formula  space group  functional  computed energy band gap [eV]
Fe4N3  P-43m  DFT-r2SCAN  0.00
Ru2OsO6  P42/mnm  DFT-r2SCAN  0.00